{"compound": "LuBr2 → LuBr + Br (gas phase)", "method": "PBE0-D3(BJ)//ωB97X-D3(BJ)", "remark": "not checked against measurements", "bond dissociation energy (BDE) at 0 K [eV]": 3.94}
{"compound": "removal of C2H4 from gaseous NbF5(C2H4) to leave NbF5", "method": "B2GP-PLYP-D3(BJ)//ωB97X-D3(BJ)", "remark": "not checked against measurements", "bond dissociation energy (BDE) at 0 K [eV]": 0.38}
{"compound": "the gas-phase dissociation Pb(OH)4 → Pb(OH)3 + OH", "method": "ωB97M-V//ωB97X-D3(BJ)", "remark": "not checked against measurements", "bond dissociation energy (BDE) at 0 K [eV]": 2.50}
{"compound": "the gas-phase dissociation SiHMe3 → SiMe3 + H", "method": "PBE0-D3(BJ)//ωB97X-D3(BJ)", "remark": "not checked against measurements", "bond dissociation energy (BDE) at 0 K [eV]": 3.79}
{"compound": "SOF2 → SOF + F (gas phase)", "method": "ωB97M-V//ωB97X-D3(BJ)", "remark": "not checked against measurements", "bond dissociation energy (BDE) at 0 K [eV]": 4.01}
{"compound": "gas-phase dissociation TiEtCl2 → TiCl2 + C2H5", "method": "B2GP-PLYP-D3(BJ)//ωB97X-D3(BJ)", "remark": "not checked against measurements", "bond dissociation energy (BDE) at 0 K [eV]": 2.32}
{"compound": "gas-phase dissociation Hf(CH2SiMe3)Cl3 → HfCl3 + CH2SiMe3", "method": "ωB97M-V//ωB97X-D3(BJ)", "remark": "not checked against measurements", "bond dissociation energy (BDE) at 0 K [eV]": 3.59}
{"compound": "gas-phase dissociation MoCpCl(CO)3 → MoCp(CO)3 + Cl", "method": "ωB97M-V//ωB97X-D3(BJ)", "remark": "not checked against measurements", "bond dissociation energy (BDE) at 0 K [eV]": 3.18}
{"compound": "gas-phase dissociation Zn(CH2Ph)Cl → ZnCl + CH2Ph", "method": "B2GP-PLYP-D3(BJ)//ωB97X-D3(BJ)", "remark": "not checked against measurements; spin-contaminated", "bond dissociation energy (BDE) at 0 K [eV]": 2.75}
{"compound": "TiH2F2 → TiHF2 + H (gas phase)", "method": "B2GP-PLYP-D3(BJ)//ωB97X-D3(BJ)", "remark": "not checked against measurements", "bond dissociation energy (BDE) at 0 K [eV]": 2.32}
{"compound": "gas-phase dissociation BH3(NHMe2) → BH3 + HNMe2", "method": "ωB97M-V//ωB97X-D3(BJ)", "remark": "not checked against measurements", "bond dissociation energy (BDE) at 0 K [eV]": 1.49}
{"compound": "SnH2Br → SnH2 + Br (gas phase)", "method": "B2GP-PLYP-D3(BJ)//ωB97X-D3(BJ)", "remark": "not checked against measurements", "bond dissociation energy (BDE) at 0 K [eV]": 2.31}
{"compound": "gas-phase dissociation PhCOOH → C7H5O2 (SMILES [O]C(=O)c1ccccc1) + H", "system": "parent molecule: benzoic acid", "method": "CCSD(T)//ωB97X-D3(BJ)", "remark": "not checked against measurements", "bond dissociation energy (BDE) at 0 K [eV]": 4.67}
{"compound": "gas-phase dissociation SiF2(NHMe) → SiF2 + NHMe", "method": "B2GP-PLYP-D3(BJ)//ωB97X-D3(BJ)", "remark": "not checked against measurements", "bond dissociation energy (BDE) at 0 K [eV]": 2.33}
{"compound": "WO2Br2 → WO2Br + Br (gas phase)", "method": "r2SCAN-D4//ωB97X-D3(BJ)", "remark": "not checked against measurements", "bond dissociation energy (BDE) at 0 K [eV]": 4.11}
{"compound": "gas-phase dissociation NHiPr → iPr + NH", "system": "parent molecule: isopropylaminyl radical", "method": "r2SCAN-D4//ωB97X-D3(BJ)", "remark": "not checked against measurements", "bond dissociation energy (BDE) at 0 K [eV]": 3.15}
{"compound": "gas-phase dissociation SiCl2(OSiMe3) → SiCl(OSiMe3) + Cl", "method": "PBE0-D3(BJ)//ωB97X-D3(BJ)", "remark": "not checked against measurements", "bond dissociation energy (BDE) at 0 K [eV]": 2.95}
{"compound": "the gas-phase dissociation SnMe3(CH2tBu) → SnMe2(CH2tBu) + CH3", "method": "r2SCAN-D4//ωB97X-D3(BJ)", "remark": "not checked against measurements", "bond dissociation energy (BDE) at 0 K [eV]": 2.66}
{"compound": "removal of SiCl3 from gaseous Ti(SiCl3)Cl3 to leave TiCl3", "method": "ωB97M-V//ωB97X-D3(BJ)", "remark": "not checked against measurements", "bond dissociation energy (BDE) at 0 K [eV]": 1.65}
{"compound": "the gas-phase dissociation AsI → As + I", "method": "ωB97M-V//ωB97X-D3(BJ)", "remark": "not checked against measurements", "bond dissociation energy (BDE) at 0 K [eV]": 2.00}
{"compound": "the gas-phase dissociation Sb(SiH3)2 → Sb(SiH3) + SiH3", "method": "CCSD(T)//ωB97X-D3(BJ)", "remark": "not checked against measurements", "bond dissociation energy (BDE) at 0 K [eV]": 2.27}
{"compound": "CHFI → CHI + F (gas phase)", "method": "CCSD(T)//ωB97X-D3(BJ)", "remark": "not checked against measurements; a ground state's spin is unsure; spin-contaminated", "bond dissociation energy (BDE) at 0 K [eV]": 4.75}
{"compound": "the gas-phase dissociation GeCl2(thf) → GeCl(thf) + Cl", "system": "thf: tetrahydrofuran", "method": "B2GP-PLYP-D3(BJ)//ωB97X-D3(BJ)", "remark": "not checked against measurements", "bond dissociation energy (BDE) at 0 K [eV]": 4.12}
{"compound": "the gas-phase dissociation TiCl(OH)3 → TiCl(OH)2 + OH", "method": "PBE0-D3(BJ)//ωB97X-D3(BJ)", "remark": "not checked against measurements", "bond dissociation energy (BDE) at 0 K [eV]": 4.33}